First-principles data

With HSE06, we obtain for free-standing h-BN monolayer with an S adatom (remark: not checked against measurements) a neutral formation energy referenced to α-S of 2.26 eV.
Calculations on a complex of two neighboring N_S defects, one in each S plane, in free-standing single-layer 2H-MoS2 with rev-vdW-DF2 (remark: not checked against measurements) yield a charge-neutral formation energy with respect to N2 gas and α-sulfur of 3.40 eV.
Calculations on Hf substituting for Ti in free-standing monolayer TiS3 with HSE06 (remark: a lower bound, as the guest's own compounds aren't counted; not checked against measurements) yield a Ti-rich formation energy for charge state q = 0, with hafnium supplied from its hcp metal of -0.82 eV and a S-rich formation energy for charge state q = 0, with hafnium supplied from its hcp metal of -5.30 eV.
With rev-vdW-DF2, we obtain for Au substituting for Se in free-standing monolayer InSe (remark: not checked against measurements) a formation energy when neutral (from fcc Au and solid Se) of 2.51 eV.
With HSE06, we obtain for Ru_Pt in free-standing monolayer 1T-PtS2 (remark: a hybrid suits the metal reservoir poorly; not checked against measurements) a formation energy when neutral (from hcp Ru and fcc Pt) of 0.94 eV.
Calculations on Rh_Pt in free-standing monolayer 1T-PtSe2 with HSE06 (remark: a hybrid suits the metal reservoir poorly; not checked against measurements) yield a formation energy when neutral (from fcc Rh and fcc Pt) of 0.54 eV.
With r²SCAN+rVV10, we obtain for vacancy–substitutional complex V_Te–W_Mo in a freestanding 2H-MoTe2 sheet (remark: not checked against measurements) a formation energy when neutral (from bcc W, bcc Mo and solid Te) of 3.21 eV.
Calculations on O-for-Se substitution in a freestanding 2H-phase WSe2 monolayer with rev-vdW-DF2 (remark: not checked against measurements) yield a neutral-state formation energy with gaseous O2 and solid selenium as the reference phases of -1.84 eV.
With rev-vdW-DF2, we obtain for Te on S's site in free-standing monolayer 1T-SnS2 (remark: not checked against measurements) a neutral-defect formation energy with μ_Te from solid Te and μ_S from α-S of 0.72 eV.
With HSE06, we obtain for C on Se's site in free-standing monolayer MoSSe (Janus 2H) (remark: not checked against measurements) a formation energy when neutral (from graphite and solid Se) of 3.37 eV.
Calculations on a single W adatom on 2% biaxially tensile-strained freestanding monolayer 2H-WS2 with HSE06 (remark: the same atoms are lower as another defect; not checked against measurements) yield a formation energy of the neutral defect relative to bulk bcc W of 6.08 eV, a neutral defect formation energy (W-rich) of 6.08 eV and a neutral defect formation energy (S-rich) of 8.78 eV.
With rev-vdW-DF2, we obtain for S_i (within the layer) in free-standing single-layer GaS (remark: its spin or shape changed in this method; not checked against measurements) a neutral formation energy referenced to α-S of 0.29 eV, a neutral defect formation energy (Ga-rich) of 1.57 eV and a neutral defect formation energy (S-rich) of 0.29 eV.